Crystal, Symmetry, Case, Functional, Remark, Result
In-Zn-O in the amorphous phase (In:Zn at. ratio 1:1), -, "O atom (bonded to 2 In and 2 Zn; 3.53 Å from the defect) at an O vacancy (charge 0; the missing O was bonded to 1 In and 3 Zn; nearest metals Zn at 1.5 Å, Zn at 1.7 Å, Zn at 1.7 Å, Zn at 2.7 Å and In at 3.0 Å)", HSE06 on r²SCAN geometries, "such values missed their lab check; a learned potential made the glass; it may ionize in a larger cell; includes a lasting rearrangement of the glass; the sign means little, as η is near 1", ¹⁷O quadrupolar coupling constant C_Q 1.04 MHz
gaseous GeH2I, -, name: iodogermyl radical, ωB97X-D3(BJ), -, stockholder (Hirshfeld) charge on Ge 0.20 e; Hirshfeld charge per H atom -0.04 e; stockholder (Hirshfeld) charge on I -0.10 e; spin population (Hirshfeld) of the germanium atom 0.72; Hirshfeld spin population on each H atom 0.06; spin population (Hirshfeld) of the iodine atom 0.15
gas-phase reaction WOCl4 → WCl4 + O, -, -, ωB97M(2)//PBE0-D3(BJ), not checked against measurements, enthalpy of bond dissociation at 298 K 608.0 kJ/mol
uncovered Rh(111) surface, -, "reaction MoF6 → MoF5* + F* (dissociative adsorption), slab model with a 0.99 nm² lateral cell", transition-state theory on r²SCAN+rVV10, this method missed its lab check on barriers; r2SCAN+rVV10's magnetism here may be an artefact, "log10[k(100 °C)/s⁻¹], starting from the adsorbed state 7.5; log10[k(200 °C)/s⁻¹], starting from the adsorbed state 8.4; log10[k(300 °C)/s⁻¹], starting from the adsorbed state 8.9; log10[k(400 °C)/s⁻¹], starting from the adsorbed state 9.3"
gallium nitride (GaN), -, "oxygen replacing nitrogen, +1 charge state, excluding phonon scattering by free carriers, isotropic average", HSE06 (partly with r²SCAN force constants) + T-matrix and Boltzmann transport, the same calculation in r2SCAN missed its lab check on dopants that give free carriers; the defect's scattering is probably a little low, "lattice thermal conductivity κ_L (300 K, 1e17 defects/cm³) 239 W m⁻¹ K⁻¹; phonon heat conductivity for 1 × 10¹⁸ defects per cubic centimetre at room temperature 238 W m⁻¹ K⁻¹; κ_lat(300 K) at a defect concentration of 1×10¹⁹ cm⁻³ 232 W m⁻¹ K⁻¹; lattice thermal conductivity at room temperature for a defect concentration of 1 × 10²⁰ cm⁻³ 194 W m⁻¹ K⁻¹; k_L (300 K, defect conc. 1e21 cm⁻³) 117 W m⁻¹ K⁻¹"
a 5-atom Rh cluster on Mo(110), -, lowest heaped or upright form, r²SCAN+rVV10, -, "closest Rh···Rh contact within the cluster 2.53 angstrom; closest contact with a surface Mo atom 2.39 angstrom; net Bader charge of the cluster -2.08 e; net spin magnetization of the cluster by Hirshfeld partitioning 0.0 μ_B; E_adh, frozen free-cluster reference (positive = bound) 16.27 eV"
a-SiO2 (4.1 OH/nm²), -, "reaction O-H* + AlMe3 → O-AlMe2* + CH4 (AlMe3 = trimethylaluminium) at a full inhibitor layer of bis(dimethylamino)dimethylsilane (bound by SiMe2(NMe2)2 + H* → SiC4H12N* + C2H7N; 2.1 per nm²), less one molecule per cell,, 1.45 nm² of surface per supercell", r²SCAN+rVV10, not checked against measurements; one patch of a glass that a learned potential made; the reference layer relaxed to a lower form; the slab has a lower form, "apparent activation energy relative to the separated reactants -0.41 eV; activation energy from the adsorbed state 0.78 eV; change in transition-state energy due to the inhibitor (inhibited − uninhibited, most favorable site on each) 0.51 eV; reaction energy to the adsorbed products, relative to the separated reactants -2.06 eV; reaction energy from the separated reactants to the separated products -1.87 eV"
the aqueous cleavage of the Ge-O bond of GeCl3-OGeH3 (a cluster model of GeO2) by H3PO4, -, "3 further explicit waters, etchant at 1 mol/L, associative path", ωB97M-V/C-PCM//B3LYP-D4, this method missed its lab check, "Gibbs free energy of association of the separated reactants into the reactant complex at 25 °C 45.1 kJ/mol; Gibbs energy of activation Δ‡G for TS1 measured from the isolated reactants (formation of the Ge-O bond, 25 °C) 34.2 kJ/mol; ΔG(INT1, adduct) at 25 °C relative to separated reactants 18.1 kJ/mol; ΔG‡ of TS2 (2 H transfers) measured from the separated reactants at 25 °C 46.4 kJ/mol; ΔG(IM2) relative to isolated reactants (adduct, T = 25 °C) 48.5 kJ/mol; free energy of the third transition state (Ge-O bond breaking) with respect to the isolated reactants at 25 °C 56.1 kJ/mol"
cubic W, "Im-3m, no. 229", pure shear stress on the (112) plane in the [11-1] direction, r2SCAN meta-GGA, not checked against measurements; approximate; only a few wavevectors were tested, critical true stress σ_c (elastic instability occurs first) 26.5 GPa; engineering shear strain at the onset of instability 29.7 %
"Si(100)-(2×1), with one Cl on each dimer atom", -, "etch step (*Ge)(*Si)SiCl2 + Cl(g) → (*Si)SiCl3 + *Ge• (Cl• breaking the Si-Ge back bond, from the Si side; once the site has reacted with 1 Cl2; Ge in place of one of the site's Si neighbours), 1.18 nm² cell", HSE06-D3(BJ)//r²SCAN+rVV10, this method missed its lab check on barriers; includes the strain of a crowded layer; semilocal DFT tends to lower or remove radicals' barriers; without the halogen atom's spin-orbit coupling, E_TS relative to the separated reactants -0.20 eV
gas-phase dissociative electron attachment e⁻ + PMe2(NHtBu) → PMe2⁻ + NHtBu, -, -, PBE0-D3(BJ)//ωB97X-D3(BJ), not checked against measurements, 0 K thermochemical limit for the reaction 2.62 eV
"aqueous Sc(OH)2(H2O)-OSc(OH)2(H2O) + H2O2 reaction (Sc–O cleaved, etchant O–O bond preserved, Sc2O3 cluster model)", -, "with 3 extra explicit water molecules and 1 M etchant, route where the new group first attaches to the metal", ωB97M-V/C-PCM//B3LYP-D4, "this method missed its lab check; includes the metal's uptake of water; the metal may hold too few waters; forms with a further bridge, which can be much lower, were left out", ΔG_PC relative to isolated reactants (T = 25 °C) -65.1 kJ/mol
organosilica glass (SiCOH) with Si:CH3 = 3:1 (model composition Si30C10O55H30), -, "reaction Si-O + H2O → Si-OH + H-O of one molecule with one Si-O bond, single 1.62 Å bond picked for low TS energy, attacked Si 4-fold coordinated by O, leaving O 2-fold coordinated by Si, bond angle at that O 122°", r²SCAN on r²SCAN+rVV10 geometries, not checked against measurements; the glass is a bond-switching model, encounter complex energy relative to the infinitely separated molecule and glass -0.28 eV
a Ge vacancy near the interface of SiO2 on relaxed Si0.75Ge0.25(001), -, "7.9 Å into the Si0.75Ge0.25 from interface 1, at a site bonded to 1 Ge + 3 Si", r2SCAN meta-GGA, one site in one model; one charge is only metastable; not converged with the cell's size; the same calculation in HSE06 missed its lab check, -2/-3 CTL relative to the Si0.75Ge0.25 VBM 1.09 eV
unsupported (001) nanosheet comprising 6 cationic layers of orthorhombic Pca21-HfO2, -, "polar axis c, with 1 × (O²⁻ added on the positive face and O²⁻ taken off on the negative face) per 26 Å² cell, faces named by its polarization as cut", r²SCAN+rVV10, "not checked against measurements; the film left that phase as it relaxed, and what it became depends on the search", "surface excess stress per side of the slab, parallel to the 5.01 Å cell axis (negative if compressive) 0.81 N/m; half the slab's total excess 2D stress perpendicular to the 5.01 Å lattice vector (tensile positive) 4.67 N/m; excess shear stress abs(σ_12) per slab surface (axis 1 along the 5.01 Å lattice vector) 5.64 N/m"
β-Si3N4, -, silver interstitial defect, HSE06 hybrid DFT, a lower state may be missing; a further charge may be stable; this method missed its lab check, most positive stable charge state 1 e; q_min (lowest stable charge state) -3 e
gas-phase ion-pair formation e⁻ + MoCpH2 → MoCpH⁺ + H⁻ + e⁻, -, -, PBE0-D3(BJ)//ωB97X-D3(BJ), not checked against measurements, 0 K thermochemical limit for the reaction 8.40 eV
an O vacancy holding one H in amorphous Ga2O3, -, "charge 0, with H bonded to Ga at 1.70 Å, Ga at 1.71 Å, and 2.37 Å from the nearest O", r2SCAN meta-GGA, a learned potential made the glass, net atomic charge of H from Bader analysis -0.45 e
Si + Se system (two neutral atoms in free space), -, "head-on impact, CM-frame energies, lowest electronic state obtained", scalar-relativistic Hartree-Fock, not checked against measurements, minimum interatomic separation R_min in a collision at 1000 eV 0.4954 angstrom; minimum interatomic separation R_min in a collision at 3000 eV 0.3252 angstrom
Pt5AgSi, P4/mmm, "averaged over orientations, single crystal with fully diffuse surfaces", r²SCAN + a Boltzmann size-effect model, not checked against measurements; its bulk resistivity comes from a calculation that missed its lab check, "295 K resistivity of a square nanowire, 5 nm × 5 nm cross-section 30.8 μΩ·cm; 295 K resistivity of a square nanowire, 10 nm × 10 nm cross-section 22.1 μΩ·cm; 295 K resistivity of a square nanowire, 20 nm × 20 nm cross-section 17.6 μΩ·cm; 295 K resistivity of a square nanowire, 50 nm × 50 nm cross-section 14.9 μΩ·cm"
amorphous phase of In-Ga-Zn-O with 1:1:2 cation stoichiometry, -, "O atom (bonded to 2 In and 2 Zn at 1.92 to 2.24 Å), melt-quench model no. 2, without defects", HSE06 on r²SCAN geometries, such values missed their lab check; a learned potential made the glass, ¹⁷O quadrupolar coupling constant C_Q -1.62 MHz
glassy Si2N2O, -, "reaction Si-O + HCl → Si-Cl + H-O of one molecule with one Si-O bond, at one 1.63 Å bond selected for low transition-state and product energies, attacked Si coordinated by 3 O and 1 N, leaving O by 2 Si, Si–O–Si angle 120°", r²SCAN+rVV10, a learned potential made the glass; the attacked bond doesn't fully break, ZPE correction to the barrier measured from the separated reactants (free gas and empty glass) 0.04 eV; ZPE correction to ΔE_rxn (relative to the separated gas molecule and glass) 0.16 eV
cubic Ni-Al compound NiAl, "Pm-3m, no. 221", "(6 -1 1) free surface, unreconstructed, vicinal to Al-ended (100), lowest-energy edge termination in PBEsol at midway chemical potentials, whose least coordinated atom is Al with 7 neighbours, with 1 fewer Al atom per period than the crystal and its terraces would have", RPBE on rescaled PBEsol geometries, not checked against measurements, surface energy σ (chemical potentials midway between the pure elements' limits) 1.88 J m-2
hydrogen-passivated silicon (001) surface with 2×1 periodicity, -, "reaction SiH3(g) + H* → SiH4(g) (abstraction by a radical) at a surface Ge atom next to Si, slab model with a 2.36 nm² lateral cell", HSE06-D3(BJ)//r²SCAN+rVV10 with a ωB97M-V cluster correction, not checked against measurements, "reaction energy from separated reactants to separated products -0.92 eV; reaction energy to the adsorbed product state, referenced to the separated reactants, before desorption -1.22 eV; desorption energy of the volatile product 0.30 eV"
amorphous phase of In-Ga-Zn-O with 4:2:3 cation stoichiometry, -, "O atom (bonded to 1 In, 1 Ga and 1 Zn; 3.42 Å from the defect) at interstitial H (charge +1; as a hydroxyl; nearest metals Zn at 2.3 Å, Zn at 2.6 Å, Zn at 2.7 Å, In at 2.8 Å and In at 2.8 Å)", r2SCAN meta-GGA, "not checked against measurements; a learned potential made the glass; without the cell's charged background, about 0.2 eV higher per unit of positive charge; with the core hole its sign may differ", "ΔE_B(O 1s, initial state) with respect to the pristine-film O average 0.09 eV; initial-state O 1s core-level binding energy shift relative to the same atom in the defect-free structure 0.09 eV"
gaseous GeHBr3, -, name: tribromogermane, ωB97M-V//ωB97X-D3(BJ), -, first vertical ionization energy 10.81 eV
"bilayer-stepped 4H-SiC(0001), otherwise H-saturated", -, "reaction Br* + H* → HBr(g) (recombinative desorption) at two neighbouring atoms of a step's edge (C-Br and C-H), slab model with a 2.62 nm² lateral cell", r²SCAN+rVV10, not checked against measurements, reaction energy including product desorption 3.08 eV
the product complex of the gas-phase ligand exchange IrF6 + SiH2Cl2 → IrHF5 + SiHCl2F, -, quartet, ωB97X-D3(BJ), -, separation of the silicon and fluorine atoms between which the reaction forms a bond 1.58 angstrom; MBO of the Si–F bond that forms in the reaction 1.16
gas-phase dissociative electron attachment e⁻ + Nb(NEt2) → Nb + NEt2⁻, -, -, CCSD(T)//ωB97X-D3(BJ), not checked against measurements, 0 K thermochemical limit for the reaction 2.82 eV
HfO2 on Ga-terminated GaAs(001), -, O atom (bonded to 1 Ga at 1.85 Å and 2 Hf at 2.03 to 2.19 Å; 1.2 Å into the amorphous HfO2 from the interface) in a stack, PBEsol ΔSCF on HSE06 geometries, atoms' shifts narrowly missed their lab check; one small model of the interface, O 1s chemical shift from the average binding energy in the bulk-like region of the amorphous HfO2 0.04 eV; initial-state contribution to the O 1s core-level shift relative to the mean line inside the amorphous HfO2 0.19 eV; electronic relaxation contribution to the O 1s BE shift from the average over interior oxygen atoms of the amorphous HfO2 -0.15 eV
bixbyite In2O3, -, "carbon replacing oxygen, 1E20 defects/cm3 of charge +4, C shifted off its lattice site (interstitial-like, adjacent vacancy), phonon scattering by carriers not included", PBEsol (partly with r²SCAN force constants) + T-matrix and Boltzmann transport, "the same calculation in r2SCAN missed its lab check on dopants that give free carriers; the defect's scattering is probably a little low; the change in the bonds probably reaches beyond the atoms calculated; rough, as an atom is too loosely held to be harmonic", avg. phonon-defect relaxation rate 1/τ_def (f = 0.5 THz) 0.36 ns⁻¹; avg. phonon-defect relaxation rate 1/τ_def (f = 1 THz) 6.0 ns⁻¹; avg. phonon-defect relaxation rate 1/τ_def (f = 1.5 THz) 34 ns⁻¹; avg. phonon-defect relaxation rate 1/τ_def (f = 2 THz) 120 ns⁻¹; avg. phonon-defect relaxation rate 1/τ_def (f = 3 THz) 170 ns⁻¹; avg. phonon-defect relaxation rate 1/τ_def (f = 4 THz) 150 ns⁻¹
wurtzite Al0.75Sc0.25N with Y on 16.7% of the cation sites, -, "(0001) film at +1% biaxial strain, one quasi-random Al28Sc12Y8N48 cell, single domain", DFT-LDA, not checked against measurements, C11 260 GPa; C12 149 GPa; C13 134 GPa; C33 164 GPa; C44 98 GPa